Calculated properties

At the optB86b-vdW level, LaAl2In3Te6 [Cm] (remark: doubtful: it includes the strain energy of another functional's geometry) shows an energy of mixing from LaInTe2 and AlInTe2 in the R3m structure of 44.75 meV/atom.